DFT-r2SCAN gives the WGa7Si8O28(11-1) surface (space group #1) a surface energy of 1.08 J/m2.

DFT-r2SCAN predicts that the cobalt sulfoantimonide(211) surface (space group #198) (no spin) (remark: may be polar) has a surface energy of 1.23 J/m2.

r²SCAN+rVV10 predicts that the rock-salt tin monoarsenide(100) surface (space group #225) has a surface energy of 0.56 J/m2.

DFT-r2SCAN predicts that the Zn4MgTe5(11-20) surface (space group #156) has a surface energy of 0.28 J/m2.

DFT-r2SCAN predicts that the Sn3AuCa3(20-1) surface (space group #12) has a surface energy of 0.53 J/m2.

r²SCAN+rVV10 gives the Bi3TeS6(10-1) surface (space group #11) a surface energy of 0.37 J/m2.

DFT-r2SCAN predicts that the Nb5Ta2Ti4(023) surface (space group #2) has a surface energy of 2.09 J/m2.

DFT-r2SCAN gives the Ga16Mg8Si7CAs32(103) surface (space group #121) a surface energy of 0.79 J/m2.

DFT-r2SCAN gives the Ir3Fe(112) surface (space group #139) a surface energy of 2.38 J/m2.

DFT-r2SCAN gives the (211) surface of Cu2CdO4 (space group I41/a) a surface energy of 1.31 J/m2.

DFT-r2SCAN predicts that the (210) surface of LiTl (space group Pm-3m) has a surface energy of 0.55 J/m2.

DFT-r2SCAN gives the AlTiZr2(100) surface (space group #225) a surface energy of 1.74 J/m2.